First-principles data

[DFT (r2SCAN)] Co2Zr2MgSi3 [Cmcm]: enthalpy of formation = -0.66 eV atom⁻¹